| compound | symmetry | case | method | remark | result |
|---|---|---|---|---|---|
| polar orthorhombic (Pca21) Hf0.5Zr0.5O2 with Ca on 3.12% of the cation sites and W on 3.12% of the cation sites | - | σ = 0, Hf15Zr15CaWO64 SQS (one configuration), homogeneous P reversal through Pbcm, O anions traversing the metal planes | HSE06 on r²SCAN+rVV10 geometries | - | calculated band gap (at the transition state) 3.83 eV |
| ligand redistribution WBr5(g) + SiH(CH3)3(g) → WHBr4(g) + SiBr(CH3)3(g) | - | - | transition-state theory with Eckart tunneling on ωB97M-V//ωB97X-D3(BJ) | not checked against measurements; strong spin-orbit coupling is left out | log10 of the rate constant in cm³ molecule⁻¹ s⁻¹ (100 °C, high-pressure limit) -17.8; log10 of the rate constant in cm³ molecule⁻¹ s⁻¹ (200 °C, high-pressure limit) -17.4; log10 of the rate constant in cm³ molecule⁻¹ s⁻¹ (300 °C, high-pressure limit) -17.0; log10 of the rate constant in cm³ molecule⁻¹ s⁻¹ (400 °C, high-pressure limit) -16.8 |
| first transition structure for aqueous F⁻ scission of the Si-Si bond of the silicon cluster model Si(OH)3-SiH(SiH3)2 | - | 3 further explicit waters, etchant at 1 mol/L, associative path; at this point: Si-F forms | B3LYP-D4/C-PCM | - | Si-Si distance (bond to the leaving group) 2.334 Å; magnitude of the imaginary frequency 133 cm-1; Si-F distance (forming bond) 2.208 Å; angle between the forming bond and the bond to the leaving group 76 degrees |
| Si(100)-(2×1), with one H on each dimer atom, then modified (H replaced by I: 6.8 per nm²) | - | recoil ejection of SiI from the surface, kick along the outward normal to the group SiI as a whole, which has 3 Si-Si bonds to the surface and whose Si lies 2.45 Å below the highest atom, 1.18 nm² cell at 0 K, one trajectory after a recoil of 27.43 eV | r²SCAN molecular dynamics | - | gain in potential energy (at 67.3 fs) 7.26 eV; gain in potential energy (at 77.73 fs) 7.89 eV; gain in potential energy (at 88.36 fs) 8.39 eV; gain in potential energy (at 134.21 fs) 9.19 eV; gain in potential energy (at 147.35 fs) 9.27 eV |
| cubic BAs | F-43m | Be on B's site next to Si on As's site, charge 0 | r²SCAN | such values missed their lab check, which had only other elements; one k-point can split like atoms by about 0.3 eV | initial-state B 1s binding-energy shift from the perfect crystal (mean over 2 atoms 2.5 Å from the defect's centre) -0.57 eV; initial-state B 1s binding-energy shift from the perfect crystal (one atom 2.6 Å from the defect's centre) -0.65 eV; initial-state B 1s binding-energy shift from the perfect crystal (mean over 2 atoms 3.6 Å from the defect's centre) -0.17 eV; initial-state B 1s binding-energy shift from the perfect crystal (one atom 4.3 Å from the defect's centre, the lower in value of 2 sorts there) -0.01 eV; initial-state B 1s binding-energy shift from the perfect crystal (mean over 2 atoms 4.3 Å from the defect's centre, the higher in value of 2 sorts there) 0.05 eV |
| excess chlorine atom in a-W2C | - | averaged over structural models, ZPE neglected | RPBE on rescaled r²SCAN geometries | not checked against measurements; the glass itself settled at a saddle, which makes this unsure; a most stable site has a host atom moved to another place, and a lower one may have been missed; a site's energy may be too low, if the glass itself settled; for H in metallic glasses such barriers are mostly above the measured ones; a learned potential made the glass | activation energy of diffusion 3.50 eV |
| MgF2 (110) | - | reaction Mg* + 2 F* + 2 CF3COOH(g) → Mg vacancy + Mg(CF3COO)2(g) + 2 HF(g) at a top Mg atom (originally bonded to 5 F), lateral cell area of 1.58 nm² | RPBE//r²SCAN+rVV10 | r2SCAN+rVV10 missed its lab check on which materials etch | overall reaction energy per atom removed 3.69 eV |
| surface step MoF6* + B* → MoF5* + BF* on an Mo(110) slab carrying 23.2 preadsorbed B atoms per nm² | - | simulation cell of 1.12 nm² in the surface plane | optB88-vdW//rev-vdW-DF2 | the same calculation in rev-vdW-DF2 missed its lab check on clean surfaces' barriers; the path's real top is probably higher; only an estimate, as no saddle converged | activation barrier from the separately adsorbed reactants 0.28 eV |
| CHCHCHCCHCH* + O* → CHCHCCHCHC* + OH* step on the (100) surface of Rh | - | - | RPBE//rev-vdW-DF2 | not checked against measurements | reaction energy (each species adsorbed separately) -0.26 eV |
| a-Ga-Zn-O (cation ratio Ga:Zn = 2:1) | - | Zn atom (neighbours O at 1.92, 1.95, 2.05 and 2.15 Å; nearest metal Ga at 2.95 Å; 5.34 Å from the defect) at an O vacancy holding one H (charge 0; as H on metal; the missing O was bonded to 3 Ga; nearest metals Ga at 2.2 Å, Ga at 2.3 Å, Ga at 2.4 Å, Ga at 2.7 Å and Zn at 3.0 Å) | HSE06 on r²SCAN geometries | not checked against measurements; a learned potential made the glass; the isotropic part lacks core polarization; this form is never the stable one in HSE06 | isotropic ⁶⁷Zn hyperfine coupling 5.7 MHz; principal ⁶⁷Zn hyperfine value (smallest in size) 5.4 MHz; principal ⁶⁷Zn hyperfine value (middle in size) 5.5 MHz; principal ⁶⁷Zn hyperfine value (largest in size) 6.1 MHz |
| reaction IrCp(CO)2* → Ir(CO)2* + (Cp)* on Ir(111) precovered with 1.9 (Cp) per nm² | - | simulation cell of 1.61 nm² in the surface plane | harmonic transition-state theory on RPBE//rev-vdW-DF2 | an adsorbate's ring lies on the surface, and has nearly left its metal; the layer has a lower arrangement that the search missed; may be too fast, as any rise to the separated fragments isn't counted | log10 of the forward rate constant in s⁻¹ (200 °C) 8.3; log10 of the forward rate constant in s⁻¹ (300 °C) 9.3; log10 of the forward rate constant in s⁻¹ (400 °C) 10.0 |
| CH2CH2I adsorbate on Ru(0001) precovered with acetylacetonate (acac) at an areal density of 2.5 nm⁻² | - | 1.59 nm² cell, acac: acetylacetonate | rev-vdW-DF2 | an adsorbed state may be short-lived | net Bader charge on the adsorbate -0.16 e; work function change on adsorption -0.48 eV; highest harmonic wavenumber of the adsorbate 3066 cm-1 |
| YAG (Y3Al5O12) | Ia-3d | Cu on Al's site, on the 16a site with 6 O neighbours at a mean 1.92 Å | r²SCAN with HSE06 band edges | less sure for a partly filled d or f shell; the host's gap may be too narrow; this method missed its lab check | transition level above valence band (+1/0) 0.98 eV; transition level below conduction band (+1/0) 5.27 eV; transition level above valence band (0/-1) 3.04 eV; transition level below conduction band (0/-1) 3.21 eV; transition level above valence band (-1/-2) 5.09 eV; transition level below conduction band (-1/-2) 1.17 eV |
| zinc-blende Si0.5Ge0.5 | - | substitutional chromium on the silicon site, an ordered alloy, charge 0, spin 1, about Td symmetry, nucleus: Ge with 3 Si at 2.39 Å and 1 Cr at 2.48 Å, 2.48 Å from the atom with the most spin, mean of 4 alike | r²SCAN on HSE06 geometries | may be spin-contaminated; the isotropic part lacks core polarization | isotropic ⁷³Ge hyperfine coupling a 30.0 MHz; axial ⁷³Ge hyperfine coupling b (A∥ = a + 2b) 4.35 MHz |
| copper dialuminide | I4/mcm, no. 140 | vacancy-mediated migration of vanadium, replacing aluminum, with an aluminum-site vacancy as its partner | r²SCAN | this method missed its lab check; an upper bound | activation energy of diffusion at a fixed vacancy concentration 0.68 eV |
| a-In-Zn-O (cation ratio In:Zn = 2:1) | - | In atom (bonded to 5 O; 3.95 Å from the defect) at interstitial H (charge -1; as H on metal; nearest metals Zn at 1.7 Å, In at 2.1 Å, In at 3.0 Å, Zn at 3.3 Å and In at 3.9 Å) | r²SCAN | such values missed their lab check, which had only other elements; a learned potential made the glass; usually not the lowest form at this charge | quadrupole coupling C_Q of ¹¹⁵In 174 MHz; field-gradient asymmetry η 0.72 |
| reaction in which Br2 in water oxidizes the gallium–nitrogen bond of the GaN model cluster GaCl2(H2O)-NH2 | - | extra explicit H2O: 3, etchant: 1 mol/L, reaction type: multistep oxidation | PBE0-D3(BJ)/SMD//B3LYP-D4 | this method missed its lab check; the change with temperature is unreliable; a lower path may exist; rough, as its top isn't a saddle; the metal has fewer neighbors than in many solids, so may react far more easily than its film; the metal may hold too few waters; ωB97M-V's barriers on metals are below measured ones | log10 of the Eyring rate per bond in s⁻¹ (80 °C, 1 mol/L of etchant) -1.4 |
| amorphous InGaZnO_x (In/Ga/Zn molar ratio 5/1/6) | - | O atom (bonded to 1 In, 1 Ga and 1 Zn; 2.98 Å from the defect) at an O vacancy with one H 2.7 Å away (charge -1; as H on metal; the missing O was bonded to 2 In and 2 Zn; the metals nearest to the vacant site are In at 1.7 Å, Zn at 1.9 Å, In at 2.0 Å, Zn at 2.7 Å and Ga at 3.6 Å) | LAK on r²SCAN geometries | such values missed their lab check; a learned potential made the glass; it may ionize in a larger cell; metals trap two of the electrons, and in HSE06 such forms are almost never as stable as charge +1 | quadrupole coupling C_Q of ¹⁷O 4.22 MHz |
| antipolar orthorhombic (Pbca) HfO2 doped with 12.5 cat.% Sc, charge-compensated by oxygen vacancies on 3.12% of the O sites | - | εxx = εyy = -2% referred to the polar phase's (111) plane, this phase's own lowest-energy orientation, one SQS realization, Hf28Sc4O62 | PBEsol | not checked against measurements | shortest edge of the pseudocubic cell 4.983 Å; middle edge of the pseudocubic cell 5.039 Å; longest edge of the pseudocubic cell 5.152 Å |
| amorphous In-Ga-Zn oxide (In:Ga:Zn = 1:3:2) | - | O atom (of those within 4 Å) whose 1s level changes most at an O vacancy (charge +2) | r²SCAN with half a core hole | such values missed their lab check; a learned potential made the glass; some sites include a lasting rearrangement of the glass | onset of the O K-edge absorption (where the cross-section reaches 0.25 Mb, with 1 eV broadening, calibrated to ZnO's measured peak, mean over the 5 sites where it's bonded to 1 In and 2 Ga) 531.88 eV; onset of the O K-edge absorption (where the cross-section reaches 0.25 Mb, with 1 eV broadening, calibrated to ZnO's measured peak, mean over the 6 sites where it's bonded to 1 In, 2 Ga and 1 Zn) 532.27 eV; onset of the O K-edge absorption (where the cross-section reaches 0.25 Mb, with 1 eV broadening, calibrated to ZnO's measured peak, mean over the 3 sites where it's bonded to 1 In, 1 Ga and 1 Zn) 531.56 eV; onset of the O K-edge absorption (where the cross-section reaches 0.25 Mb, with 1 eV broadening, calibrated to ZnO's measured peak, mean over the 3 sites where it's bonded to 1 In, 1 Ga and 2 Zn) 532.21 eV; centroid of the O K-edge absorption (over 528 to 548 eV, with 1 eV broadening, calibrated to ZnO's measured peak, mean over 33 sites) 538.86 eV; centroid of the O K-edge absorption (over 528 to 548 eV, with 1 eV broadening, calibrated to ZnO's measured peak, lowest of 33 sites) 538.44 eV |
| HfZrO4 | Pc | C on O's site next to Mg on Hf's site, polar orthorhombic phase, Hf and Zr in alternate (001) planes, charge +1, spin 1/2, on the O site with 2 Hf and 1 Zr at a mean 2.11 Å, about C1 symmetry, nucleus: Zr with 7 O at 2.10 to 2.30 Å, 2.98 Å from the atom with the most spin | HSE06 | this charge is never the stable one; the isotropic part is numerically unsure by about 3 MHz; the isotropic part lacks core polarization | isotropic ⁹¹Zr hyperfine coupling a -21.3 MHz |
| Mg on Ga's site with added H near the interface of Si3N4 on the polar faces of GaN | - | 5.9 Å into the GaN from interface 1, the Ga face, (0001), of GaN against Si3N4 | HSE06 | one site in one model; not checked against measurements | binding energy (positive if bound) relative to interstitial H 4.9 Å into the GaN (Fermi level at the VBM of GaN) 0.23 eV; binding energy (positive if bound) relative to interstitial H 4.9 Å into the GaN (Fermi level at mid-gap of GaN) 0.23 eV; binding energy (positive if bound) relative to interstitial H 4.9 Å into the GaN (Fermi level at the CBM of GaN) 0.23 eV |
| Sn on Ga's site with added H near the interface of amorphous SiO2 on β-Ga2O3(-201) | - | 2.6 Å inside β-phase Ga2O3 from interface #1 | HISS | one site in one model; a metastable level in HSE06; includes a wider rearrangement of the stack; its depth differs with its charge; the same calculation in HSE06 missed its lab check | transition level above valence band of β-Ga2O3 (+1/0) 4.35 eV |
| paratellurite (tellurium dioxide) | - | substitutional gold on the tellurium site, dopant-favourable growth limit, (Δμ_Au, Δμ_Te) = (0, -0.97) eV with respect to the elements | r²SCAN with HSE06 band edges | an unsure finite-size correction; not checked against measurements | formation energy with Fermi level at valence band top (charge -5) 16.91 eV |